Relaxed structures from a DFT study of Fe on Ti's site in TiO2 (I41/amd)

They can include metastable forms and reference structures, such as a clean host or a free molecule. Learned potentials proposed many of the starting structures, and made any amorphous part.

A periodic cell (FeO108Ti53, charge +1, net moment 3 μB), relaxed in HSE06:
162
Lattice="-3.7775 7.5551 9.5809 -7.5551 3.7775 -9.5809 -13.2214 -1.8888 4.7904" pbc="T T T"
O -11.292 2.836 -6.455
O -7.555 2.831 -6.537
O -15.092 2.838 -6.415
Ti -13.234 2.841 -6.003
Ti -9.468 2.841 -6.018
Ti -5.644 2.835 -6.017
O -13.202 4.721 -5.574
O -9.427 4.721 -5.577
O -17.004 2.835 -4.019
O -13.217 2.834 -4.027
O -9.432 2.832 -4.042
O -5.688 2.833 -4.044
O -9.464 6.61 -4.008
Ti -16.991 4.722 -3.59
Ti -13.213 4.723 -3.595
Ti -9.441 4.723 -3.595
O -15.103 4.715 -3.174
O -11.329 4.712 -3.163
O -7.56 4.722 -3.175
O -17.036 0.941 -1.666
O -13.233 0.947 -1.627
O -1.888 0.928 -1.61
O -9.45 0.951 -1.621
O -5.67 0.952 -1.625
O -20.777 4.735 -1.603
O -16.993 4.719 -1.615
O -13.212 4.731 -1.612
O -9.448 4.731 -1.613
O -5.669 4.715 -1.624
O -13.217 8.513 -1.604
O -9.446 8.516 -1.605
Ti -15.096 0.942 -1.21
Ti -11.326 0.938 -1.198
Ti -7.552 0.948 -1.197
Ti -3.78 0.959 -1.203
Ti -18.875 4.718 -1.195
Ti -15.104 4.715 -1.198
Ti -11.331 4.708 -1.187
Ti -7.557 4.72 -1.197
Ti -11.334 8.477 -1.169
O -18.901 2.828 -0.792
O -15.119 2.824 -0.785
O -11.336 2.845 -0.769
O -7.56 2.834 -0.778
O -3.779 2.835 -0.781
O -18.883 6.61 -0.778
O -15.107 6.605 -0.782
O -7.552 6.608 -0.782
O -11.33 6.648 -0.73
O -11.331 10.388 -0.65
O -15.1 0.941 0.767
O -11.341 0.946 0.779
O -7.556 0.946 0.776
O -3.775 0.948 0.769
O -18.883 4.715 0.777
O -15.103 4.714 0.777
O -11.336 4.731 0.799
O -7.558 4.723 0.779
O -15.105 8.495 0.771
O -11.334 8.564 0.842
Ti -15.125 10.386 1.147
Ti -18.891 2.829 1.192
Ti -15.111 2.824 1.198
Ti -11.336 2.816 1.216
Ti -7.555 2.833 1.2
Ti -3.779 2.835 1.197
Ti -22.667 6.613 1.204
Ti -18.886 6.609 1.195
Ti -15.11 6.603 1.194
Ti -11.331 6.582 1.245
Ti -7.552 6.608 1.197
Fe -11.328 10.384 1.197
O -17 2.823 1.612
O -13.223 2.828 1.631
O -9.448 2.836 1.624
O -5.667 2.835 1.618
O -20.782 6.6 1.615
O -16.997 6.61 1.61
O -13.223 6.616 1.623
O -9.443 6.617 1.624
O -13.16 10.39 1.555
O -11.333 -0.959 3.186
O -15.109 2.814 3.177
O -11.339 2.813 3.186
O -7.553 2.832 3.177
O -3.779 2.835 3.175
O -18.885 6.61 3.169
O -15.11 6.602 3.174
O -11.335 6.59 3.188
O -7.553 6.607 3.176
Ti -13.229 -0.92 3.622
Ti -9.454 -0.929 3.589
Ti -17.005 2.836 3.59
Ti -13.229 2.845 3.607
Ti -9.442 2.839 3.597
Ti -5.669 2.839 3.595
Ti -1.904 2.835 3.597
Ti -20.781 6.599 3.587
Ti -17.005 6.609 3.588
Ti -13.237 6.621 3.595
Ti -9.433 6.615 3.598
Ti -5.664 6.613 3.591
O -9.436 0.945 4.011
O -16.998 4.72 4.007
O -13.226 4.704 4.018
O -9.443 4.72 4.016
O -5.66 4.724 4.018
O -20.756 8.501 3.997
O -16.979 8.506 3.999
O -13.207 8.5 3.999
O -9.46 8.502 3.999
O -13.225 0.903 4.059
O -13.224 -1.006 5.63
O -17.001 2.834 5.567
O -13.223 2.819 5.589
O -9.443 2.832 5.574
O -5.656 2.834 5.572
O -20.782 6.609 5.561
O -17.001 6.615 5.561
O -13.232 6.612 5.566
O -9.433 6.616 5.57
O -5.666 6.616 5.569
Ti -20.748 8.498 5.94
Ti -13.219 0.959 6.037
Ti -16.999 4.722 5.984
Ti -13.22 4.729 5.998
Ti -9.442 4.72 5.99
Ti -5.662 4.725 5.992
Ti -16.982 8.503 5.969
Ti -13.212 8.507 5.98
Ti -9.446 8.501 5.981
O -22.73 8.501 6.343
O -15.113 0.942 6.415
O -11.329 0.939 6.414
O -18.888 4.725 6.406
O -15.112 4.722 6.409
O -11.333 4.727 6.405
O -7.548 4.717 6.407
O -3.777 4.743 6.438
O -18.897 8.502 6.385
O -15.112 8.508 6.405
O -11.337 8.499 6.403
O -7.554 8.52 6.402
O -17 4.727 7.963
O -13.223 4.722 7.965
O -9.444 4.717 7.963
Ti -15.114 4.719 8.381
Ti -11.329 4.718 8.383
Ti -7.552 4.709 8.379
O -15.117 2.837 8.81
O -18.897 6.615 8.797
O -15.116 6.617 8.805
O -11.333 6.612 8.801
O -7.568 6.611 8.788
O -15.109 4.726 10.363
O -11.338 4.722 10.36
Ti -18.889 6.608 10.78
Ti -15.117 6.601 10.785
Ti -11.34 6.61 10.767
O -16.998 6.599 11.226
O -13.222 6.621 11.199
O -9.43 6.612 11.176

A periodic cell (FeO108Ti53, net moment 4 μB), relaxed in HSE06:
162
Lattice="-3.7775 7.5551 9.5809 -7.5551 3.7775 -9.5809 -13.2214 -1.8888 4.7904" pbc="T T T"
O -7.556 2.833 -6.56
O -15.117 2.839 -6.402
O -11.341 2.837 -6.405
Ti -13.249 2.839 -5.991
Ti -9.497 2.84 -6.04
Ti -5.615 2.834 -6.04
O -13.226 4.725 -5.568
O -9.432 4.718 -5.585
O -16.983 2.842 -4.013
O -13.228 2.834 -4.013
O -9.429 2.833 -4.036
O -5.681 2.833 -4.034
O -9.46 6.607 -4.014
Ti -16.992 4.727 -3.591
Ti -13.214 4.722 -3.593
Ti -9.441 4.71 -3.604
O -15.106 4.731 -3.172
O -11.329 4.706 -3.179
O -7.556 4.722 -3.18
O -16.99 0.939 -1.611
O -13.211 0.937 -1.614
O -9.439 0.941 -1.623
O -5.668 0.95 -1.624
O -1.886 0.932 -1.602
O -20.777 4.732 -1.612
O -16.993 4.713 -1.613
O -13.214 4.713 -1.616
O -9.442 4.711 -1.624
O -5.668 4.717 -1.626
O -13.215 8.508 -1.6
O -9.45 8.509 -1.602
Ti -15.083 0.939 -1.199
Ti -11.32 0.932 -1.198
Ti -7.552 0.944 -1.201
Ti -3.781 0.956 -1.201
Ti -18.879 4.72 -1.199
Ti -15.104 4.716 -1.198
Ti -11.327 4.695 -1.197
Ti -7.556 4.718 -1.202
Ti -11.333 8.447 -1.149
O -18.897 2.826 -0.796
O -15.101 2.826 -0.78
O -11.325 2.824 -0.781
O -7.554 2.83 -0.78
O -3.774 2.838 -0.783
O -18.882 6.61 -0.78
O -15.101 6.605 -0.783
O -11.328 6.603 -0.784
O -7.559 6.605 -0.783
O -11.332 10.389 -0.631
O -15.094 0.941 0.783
O -11.34 0.94 0.781
O -7.559 0.944 0.776
O -3.798 0.954 0.772
O -18.889 4.715 0.772
O -15.119 4.718 0.776
O -11.331 4.711 0.772
O -7.552 4.719 0.774
O -15.13 8.492 0.773
O -11.333 8.461 0.801
Ti -18.891 2.819 1.185
Ti -15.11 2.826 1.197
Ti -11.334 2.83 1.204
Ti -7.555 2.83 1.198
Ti -3.781 2.836 1.197
Ti -22.676 6.609 1.205
Ti -18.894 6.603 1.195
Ti -15.116 6.604 1.195
Ti -11.332 6.608 1.225
Ti -7.549 6.605 1.197
Ti -15.112 10.388 1.167
Fe -11.332 10.388 1.194
O -17.001 2.822 1.61
O -13.222 2.84 1.618
O -9.444 2.832 1.62
O -5.67 2.84 1.621
O -20.784 6.599 1.619
O -17.006 6.605 1.614
O -13.23 6.597 1.617
O -9.435 6.597 1.621
O -13.265 10.39 1.591
O -11.342 -0.953 3.192
O -15.113 2.838 3.172
O -11.335 2.839 3.176
O -7.556 2.836 3.177
O -3.782 2.829 3.177
O -18.891 6.608 3.171
O -15.117 6.618 3.173
O -11.333 6.603 3.175
O -7.549 6.615 3.177
Ti -13.228 -0.891 3.642
Ti -9.457 -0.932 3.596
Ti -17.005 2.838 3.587
Ti -9.445 2.842 3.595
Ti -5.672 2.839 3.598
Ti -1.9 2.836 3.595
Ti -13.227 2.861 3.595
Ti -20.782 6.603 3.593
Ti -17.008 6.612 3.591
Ti -13.234 6.625 3.589
Ti -9.436 6.617 3.592
Ti -5.663 6.612 3.596
O -13.225 0.951 4.01
O -9.451 0.951 4.012
O -17.002 4.723 4.008
O -13.227 4.728 4.007
O -9.441 4.726 4.013
O -5.661 4.724 4.02
O -20.769 8.5 4.009
O -17.006 8.502 4.01
O -13.212 8.508 3.992
O -9.454 8.506 3.996
O -13.223 -0.906 5.594
O -17.006 2.837 5.564
O -13.22 2.847 5.566
O -9.438 2.84 5.571
O -5.656 2.836 5.575
O -20.76 6.601 5.564
O -16.998 6.611 5.565
O -13.226 6.62 5.559
O -9.432 6.619 5.565
O -5.667 6.612 5.575
Ti -13.221 0.946 6.018
Ti -16.996 4.722 5.987
Ti -13.218 4.725 5.99
Ti -9.437 4.728 5.989
Ti -5.653 4.725 5.999
Ti -20.773 8.498 5.96
Ti -16.995 8.501 5.981
Ti -13.216 8.51 5.976
Ti -9.443 8.511 5.979
O -15.119 0.963 6.412
O -11.325 0.962 6.411
O -18.884 4.718 6.411
O -15.11 4.726 6.409
O -11.33 4.735 6.405
O -7.549 4.723 6.413
O -3.777 4.736 6.428
O -22.622 8.5 6.384
O -18.875 8.498 6.414
O -15.105 8.507 6.404
O -11.331 8.5 6.402
O -7.551 8.515 6.408
O -16.996 4.721 7.965
O -13.22 4.718 7.962
O -9.443 4.717 7.964
Ti -15.11 4.719 8.386
Ti -11.331 4.72 8.383
Ti -7.554 4.714 8.384
O -15.115 2.834 8.808
O -18.877 6.609 8.809
O -15.106 6.607 8.808
O -11.329 6.609 8.803
O -7.565 6.612 8.796
O -15.111 4.72 10.364
O -11.346 4.719 10.36
Ti -18.876 6.607 10.788
Ti -15.12 6.606 10.789
Ti -11.336 6.607 10.776
O -16.999 6.597 11.22
O -13.231 6.615 11.207
O -9.459 6.609 11.201

A periodic cell (FeO108Ti53, charge -1, net moment 5 μB), relaxed in HSE06:
162
Lattice="-3.7775 7.5551 9.5809 -7.5551 3.7775 -9.5809 -13.2214 -1.8888 4.7904" pbc="T T T"
O -15.12 2.831 -6.405
O -11.35 2.832 -6.39
O -7.555 2.833 -6.345
Ti -13.213 2.832 -5.991
Ti -9.424 2.832 -5.991
Ti -5.69 2.834 -5.992
O -13.23 4.723 -5.568
O -9.454 4.724 -5.565
O -16.993 2.838 -4.013
O -13.223 2.834 -4.006
O -9.446 2.834 -3.998
O -5.664 2.834 -3.998
O -9.439 6.612 -4.013
Ti -17 4.72 -3.595
Ti -13.221 4.717 -3.593
Ti -9.447 4.713 -3.595
O -15.112 4.728 -3.174
O -11.334 4.728 -3.179
O -7.554 4.725 -3.174
O -16.984 0.944 -1.601
O -13.215 0.941 -1.613
O -9.441 0.94 -1.614
O -5.664 0.942 -1.614
O -1.891 0.955 -1.622
O -20.776 4.711 -1.618
O -16.998 4.72 -1.617
O -13.224 4.715 -1.619
O -9.442 4.715 -1.617
O -5.665 4.722 -1.614
O -13.225 8.488 -1.623
O -9.442 8.487 -1.623
Ti -15.123 0.945 -1.2
Ti -11.337 0.949 -1.198
Ti -7.559 0.943 -1.201
Ti -3.778 0.942 -1.198
Ti -18.892 4.723 -1.199
Ti -15.112 4.724 -1.198
Ti -11.334 4.735 -1.196
Ti -7.557 4.724 -1.2
Ti -11.334 8.524 -1.194
O -18.876 2.837 -0.773
O -15.104 2.835 -0.777
O -11.329 2.827 -0.783
O -7.552 2.832 -0.78
O -3.775 2.836 -0.78
O -18.887 6.61 -0.78
O -15.108 6.61 -0.779
O -11.333 6.595 -0.796
O -7.556 6.609 -0.78
O -11.332 10.388 -0.842
O -15.116 0.946 0.783
O -11.332 0.942 0.777
O -7.557 0.944 0.778
O -3.786 0.949 0.778
O -18.891 4.725 0.78
O -15.116 4.723 0.778
O -11.334 4.714 0.77
O -7.554 4.721 0.777
O -15.121 8.496 0.777
O -11.334 8.461 0.752
Ti -18.885 2.828 1.197
Ti -15.105 2.833 1.197
Ti -11.333 2.844 1.189
Ti -7.554 2.831 1.195
Ti -3.775 2.831 1.197
Ti -22.669 6.606 1.196
Ti -18.889 6.608 1.198
Ti -15.109 6.612 1.199
Ti -11.333 6.638 1.184
Ti -7.555 6.61 1.197
Ti -15.084 10.388 1.211
Fe -11.334 10.389 1.197
O -16.999 2.838 1.618
O -13.222 2.835 1.61
O -9.443 2.833 1.613
O -5.668 2.835 1.616
O -20.775 6.616 1.615
O -17.001 6.61 1.619
O -13.226 6.605 1.617
O -9.44 6.604 1.617
O -13.262 10.389 1.642
O -11.332 -0.934 3.167
O -15.111 2.842 3.172
O -11.331 2.843 3.17
O -7.557 2.834 3.172
O -3.78 2.831 3.174
O -18.89 6.61 3.175
O -15.113 6.614 3.175
O -11.332 6.622 3.173
O -7.553 6.611 3.174
Ti -13.22 -0.963 3.594
Ti -9.443 -0.947 3.59
Ti -16.999 2.836 3.592
Ti -13.221 2.826 3.594
Ti -9.448 2.834 3.59
Ti -5.669 2.833 3.592
Ti -1.886 2.833 3.593
Ti -20.78 6.616 3.594
Ti -17 6.615 3.594
Ti -13.22 6.61 3.594
Ti -9.449 6.614 3.591
Ti -5.669 6.613 3.595
O -9.447 0.947 4.01
O -13.22 0.962 3.994
O -17 4.723 4.013
O -13.22 4.731 4.009
O -9.443 4.724 4.01
O -5.667 4.721 4.009
O -20.788 8.499 4.012
O -17.009 8.497 4.015
O -13.232 8.499 4.018
O -9.432 8.497 4.017
O -13.222 -0.904 5.542
O -17.001 2.835 5.569
O -13.222 2.844 5.56
O -9.444 2.836 5.566
O -5.671 2.833 5.567
O -20.77 6.607 5.567
O -16.999 6.61 5.571
O -13.219 6.612 5.571
O -9.449 6.609 5.569
O -5.67 6.609 5.568
Ti -13.221 0.918 5.974
Ti -16.997 4.721 5.99
Ti -13.22 4.713 5.982
Ti -9.441 4.723 5.987
Ti -5.661 4.719 5.988
Ti -20.804 8.5 6
Ti -17.01 8.499 5.996
Ti -13.227 8.497 5.988
Ti -9.44 8.502 5.989
O -15.114 0.953 6.407
O -11.33 0.955 6.408
O -18.887 4.721 6.408
O -15.11 4.724 6.406
O -11.332 4.722 6.408
O -7.558 4.725 6.405
O -3.779 4.719 6.392
O -22.626 8.501 6.433
O -18.88 8.5 6.414
O -15.108 8.499 6.407
O -11.331 8.5 6.409
O -7.557 8.494 6.407
O -16.998 4.719 7.965
O -13.22 4.719 7.965
O -9.444 4.721 7.964
Ti -15.109 4.725 8.386
Ti -11.336 4.725 8.383
Ti -7.556 4.727 8.384
O -15.107 2.831 8.798
O -18.881 6.609 8.802
O -15.106 6.607 8.799
O -11.329 6.61 8.801
O -7.545 6.61 8.803
O -15.111 4.72 10.357
O -11.333 4.721 10.358
Ti -18.879 6.613 10.78
Ti -15.108 6.616 10.777
Ti -11.323 6.609 10.784
O -17 6.613 11.183
O -13.223 6.608 11.195
O -9.454 6.611 11.205
